We ran PBE on a (010) slab of LaY3O6 (lanthanum yttrium oxide) (Cm) (slab thickness = 3.7 Å) (remark: doubtful: it includes the strain energy of another functional's geometry) and found that its surface energy is 1.02 J/m².
We ran SevenNet-0 (machine-learned potential) on the (010) surface of Ge2N2O (Cmc21) (11.6 Å film) and found that its surface energy is 1.46 J/m².
We ran PBEsol+D3 on a (100)-oriented Ga3PAs2 surface (I-4m2) (slab thickness = 7.9 Å) and found that its surface energy is 0.91 J/m².
When a (100)-oriented beta-GaAlO3 surface (slab thickness = 17.3 Å) is calculated with LDA, the surface energy is 0.93 J/m².
When a (10-10)-oriented intermetallic ZrRu2 surface (P6_3/mmc) (slab thickness = 13.3 Å) is calculated with r2SCAN (remark: doubtful: it includes the strain energy of another functional's geometry), the surface energy is 2.62 J/m².
Experimentally, MgO (Fm-3m) has a mean surface energy of 1.2 J/m² (approximate experimental value). We ran PET-OMAD-S+D3(BJ) (machine-learned potential) on the (110) surface of MgO (Fm-3m) (4.5 Å film) and found that its surface energy is 2.96 J/m².
When the (11-20) surface of NbSiC2 (R3m) (9.6 Å film) is calculated with r2SCAN+rVV10 (remark: doubtful: it includes the strain energy of another functional's geometry), the surface energy is 2.02 J/m².
When the (010) surface of PtNiGe2 (Pmc21) (17.9 Å film) is calculated with PBEsol, the surface energy is 1.94 J/m².
When a (10-10) slab of Ta2VC3 (tantalum vanadium carbide) (P-3m1) (slab thickness = 10.8 Å) is calculated with PET-OMat-S (machine-learned potential), the surface energy is 3.01 J/m².
When a (110)-oriented gallium antimonide surface (slab thickness = 17.3 Å) is calculated with PBEsol, the surface energy is 0.57 J/m².
When a (001)-oriented intermetallic TiMoAl4 surface (C2/m) (slab thickness = 6.0 Å) is calculated with r2SCAN, the surface energy is 1.81 J/m².
When a (10-10) slab of HfZr2N3 (hafnium zirconium nitride) (P-3m1) (slab thickness = 11.1 Å) is calculated with PET-OMat-S (machine-learned potential), the surface energy is 2.27 J/m².
We ran rigid-ion Morse (force field) on a (010)-oriented SnGeO4 surface (P2_1/c) (slab thickness = 9.3 Å) and found that its surface energy is 2.08 J/m².
When the (010) surface of PdAuSn8 (C222) (17.3 Å film) is calculated with r2SCAN+rVV10, the surface energy is 0.60 J/m².
When a (0001)-oriented intermetallic LiAg2 surface (P-3m1) (slab thickness = 6.8 Å) is calculated with PBEsol (remark: doubtful: it includes the strain energy of another functional's geometry), the surface energy is 0.80 J/m².
When a (001)-oriented cubic V4GaS8 surface (slab thickness = 4.9 Å) is calculated with r2SCAN (remark: doubtful: it includes the strain energy of another functional's geometry), the surface energy is 0.43 J/m².
When a (110)-oriented intermetallic TiNbRu2 surface (P4/mmm) (slab thickness = 6.5 Å) is calculated with RPBE (remark: doubtful: it includes the strain energy of another functional's geometry), the surface energy is 2.12 J/m².
When a (010) slab of GaAl4As5 (gallium aluminum arsenide) (Cm) (slab thickness = 6.0 Å) is calculated with PET-OMat-S (machine-learned potential), the surface energy is 0.72 J/m².
We ran PBE on a (010) slab of InScAl2O6 (indium scandium aluminum oxide) (P2_1/c) (slab thickness = 7.7 Å) and found that its surface energy is 0.98 J/m².
When a (11-20)-oriented Li4PCl surface (R-3m) (slab thickness = 6.3 Å) is calculated with MACE-MPA-0+D3(BJ) (machine-learned potential), the surface energy is 0.64 J/m².
Experimentally, SiO2 (quartz, P3121) has a mean surface energy of 0.78 J/m² (powder). When a (0001)-oriented alpha-quartz silica surface (P3_221) (slab thickness = 9.1 Å) is calculated with rigid-ion Morse (force field), the surface energy is 2.58 J/m².
We ran SevenNet-l3i5 (machine-learned potential) on the (100) surface of MoP2 (C2/m) (11.2 Å film) and found that its surface energy is 1.36 J/m².
Experiment gives Si3N4 (phase not stated) a mean surface energy of 1.8 J/m² (clean powder surface). We ran PBE+D3(BJ) on the (0001) surface of β-Si3N4 (P63/m) (4.4 Å film) (remark: doubtful: it includes the strain energy of another functional's geometry) and found that its surface energy is 3.17 J/m².
We ran PET-OMAD-S (machine-learned potential) on a (010)-oriented Ga3As2Sb surface (Imm2) (slab thickness = 12.3 Å) and found that its surface energy is 0.65 J/m².